Compound & System & Theory & Remark & Result \\
\hline
bare Al(111) slab & Ru atom (bonded to 4 O) of intact adsorbed RuO4, surface coverage 0.91 nm⁻² & PBEsol ΔSCF on r2SCAN+rVV10 geometries & not checked against measurements; at best metastable, as a reacted form is lower; less sure for a transition metal in a compound & Ru 3d5/2 BE shift from Ru with 4 bonded O neighbors in RuO₄ vapor (WF of the adsorbate-free surface added) -8.97 eV \\
amorphous Al2O3 with 7.2 OH per nm² & Ru atom (in a molecule with no bond to the surface; bonded to 7 C) of intact adsorbed tricarbonyl(2,3-dimethylbutadiene)ruthenium, coverage 0.90 per nm² & PBEsol ΔSCF on r2SCAN+rVV10 geometries & not checked against measurements; one small patch, and a learned potential made the glass; the surface is metastable, as it has a lower form; less sure for a transition metal in a compound & core-level Ru 3d5/2 binding-energy shift (relative to Ru bonded to 7 C in gaseous Ru(dmbd)(CO)3) -0.29 eV \\
bare Ru(0001) slab & Ru atom (in C7H9Ru; bonded to 5 C, and to 3 Ru of the surface) of the adsorbed product of the step Ru(EtCp)2 → Ru(EtCp)* + EtCp*, surface coverage 0.99 nm⁻² & r2SCAN ΔSCF on r2SCAN+rVV10 geometries & not checked against measurements; the product may have lower forms; less sure for a transition metal in a compound & core-level Ru 3d5/2 binding-energy shift (relative to Ru bonded to 10 C in gaseous Ru(EtCp)2, after adding the adsorbate-free surface's work function) -0.66 eV; initial-state part of the Ru 3d5/2 shift (relative to Ru bonded to 10 C in gaseous Ru(EtCp)2, after adding the adsorbate-free surface's work function) 2.39 eV; final-state (screening) part of the Ru 3d5/2 shift (relative to Ru bonded to 10 C in gaseous Ru(EtCp)2, after adding the adsorbate-free surface's work function) -3.05 eV \\